{"formula": "Sc₂MgSe", "sg": "R-3m", "case": "(11-20) surface plane, t_film = 9.0 Å", "xc": "DFT-LDA", "work function φ [eV]": 3.44}
{"formula": "MgHgO2", "sg": "C2/c", "case": "(001) surface, 5.3 Å film", "xc": "HISS", "EA [eV]": 2.40}
{"formula": "Al₃PdSc₃Si₂", "sg": "P-62m", "case": "(10-10) surface plane, t_film = 22.8 Å", "xc": "r2SCAN meta-GGA", "average DOS within approximately ±0.2 eV of the Fermi level [states/eV per atom]": 0.347}
{"formula": "ZnSnCdO₃", "sg": "P2₁/m", "case": "(010) surface plane, t_film = 6.6 Å", "xc": "HISS", "theoretical band gap [eV]": 2.34}
{"formula": "InSiTe₃", "sg": "P-31m", "case": "Nb-on-In substitution (Nb_In), 1/6 substitution", "xc": "HSE06 hybrid DFT", "theoretical largest energy gap near the Fermi level [eV]": 0.505, "theoretical energy separation between the highest filled and lowest empty states [eV]": 0.000}
{"formula": "Sc6Se2TeS3", "sg": "C2", "xc": "r2SCAN meta-GGA", "average DOS within approximately ±0.4 eV of the Fermi level [states/eV per atom]": 0.444, "alloy formation enthalpy from the Immm parent compounds Sc₃SeS₂ and Sc₃SeTe₂ [meV atom⁻¹]": 9.574}
{"formula": "PtAg2Cu4", "sg": "R3m", "case": "(11-20) surface, 6.8 Å film", "xc": "HSE06 hybrid DFT", "remark": "doubtful: it includes the strain energy of another functional's geometry", "surface energy per unit area [J/m2]": 1.26}
{"formula": "Al₄PtCa", "sg": "Cmcm", "case": "(110) surface plane, t_film = 12.1 Å", "xc": "GGA-PBEsol", "average DOS within approximately ±0.2 eV of the Fermi level [states/eV per atom]": 0.388}
{"formula": "rhombohedral perovskite CuLaO₃", "case": "Ca-on-La substitution (Ca_La), 1/8 substitution", "xc": "GGA-PBEsol", "average DOS within approximately ±0.4 eV of the Fermi level [states/eV per atom]": 0.250}
{"formula": "Ta₄N₅", "sg": "I4/m", "case": "Ca-on-Ta substitution (Ca_Ta), 6.25% Ca doping", "xc": "GGA-PBEsol", "average DOS within approximately ±0.4 eV of the Fermi level [states/eV per atom]": 0.220}
{"formula": "Sc₂SbS", "sg": "R3m", "case": "(11-20) surface plane, t_film = 3.7 Å", "xc": "HSE06 hybrid DFT", "work function φ [eV]": 3.87}
{"formula": "Cu₂AgPt", "sg": "P4/mmm", "case": "(110) surface plane, t_film = 5.9 Å", "xc": "r2SCAN+SOC", "remark": "doubtful: it includes the strain energy of another functional's geometry", "surface energy per unit area [J/m2]": 1.64}
{"formula": "ordered Hf₀.₅Ti₀.₅I₃", "sg": "P-31m", "case": "neutral vacant I site (Vac_I), simulation box of 24 atoms", "xc": "r2SCAN meta-GGA", "remark": "doubtful: the cells may differ in a second way, such as a distortion that only some of them made, so their differences needn't come from the stated change", "average DOS within approximately ±0.4 eV of the Fermi level [states/eV per atom]": 0.223, "spin polarisation of the electronic states near the Fermi level [%]": 35.85, "net spin magnetization integrated over the cell [μ_B]": 4.92, "max. atomic spin moment m_s [μ_B]": 1.509}
{"formula": "Rb2CoNi2S4", "sg": "Fmmm", "case": "neutral Ni-on-Co antisite, 36-atom cell", "xc": "HSE06 hybrid DFT", "theoretical largest energy gap near the Fermi level [eV]": 2.224, "theoretical energy separation between the highest filled and lowest empty states [eV]": 2.224, "net spin magnetization integrated over the cell [μ_B]": 3, "max. atomic spin moment m_s [μ_B]": 1.075}
{"formula": "SnNi₂Y₂", "sg": "Immm", "xc": "HSE12", "theoretical band gap [eV]": 0.00}
{"formula": "CuBC₄N₄", "sg": "P-43m", "case": "Co-on-Cu substitution (Co_Cu), 1/4 substitution", "xc": "PBEsol+SOC", "net spin magnetization integrated over the cell [μ_B]": 1.997, "max. atomic spin moment m_s [μ_B]": 1.842, "maximum absolute local orbital moment [μ_B]": 0.425}